DFT results

Task: estimate the LDA result for TlLiCd3O4 [Cm] (remark: doubtful: it includes the strain energy of another functional's geometry).
Answer: formation energy -1.25 eV/atom